Calculated properties

At the r2SCAN molecular dynamics level, one impact of a neutral 5 eV F atom on Si(100)-(2×1), with one Br on each dimer atom (incident along the normal, on a line that passes 0.93 Å from Br 2.1 Å above the top and 0.70 Å from Si at the top, slab at 0 K, depths below the host's highest atom, negative above it) (remark: one trajectory, not a mean) shows a ΔE$_{pot}$(t = 48.7 fs) of -0.60 eV, a ΔE$_{pot}$(t = 58.9 fs) of -0.49 eV, a ΔE$_{pot}$(t = 79.7 fs) of 0.33 eV, a ΔE$_{pot}$(t = 96.3 fs) of 1.03 eV, a ΔE$_{pot}$(t = 110.6 fs) of 0.35 eV and a ΔE$_{pot}$(t = 138.8 fs) of 1.08 eV. At the r2SCAN molecular dynamics level, the recoil ejection of O from the surface of reconstructed, unterminated monoclinic HfO$_2$ (001) (single trajectory, O bonded to 4 Hf atoms of the slab and 2.13 Å lower than the highest atom, given 13.89 eV of kinetic energy along the outward normal, 1.06 nm² supercell, T = 0 K) shows a ΔE$_{pot}$(t = 4.23 fs) of 1.29 eV, a ΔE$_{pot}$(t = 8.79 fs) of 3.44 eV, a ΔE$_{pot}$(t = 12.97 fs) of 4.74 eV, a ΔE$_{pot}$(t = 18.6 fs) of 6.44 eV, a ΔE$_{pot}$(t = 25.14 fs) of 7.69 eV and a ΔE$_{pot}$(t = 31.26 fs) of 8.51 eV.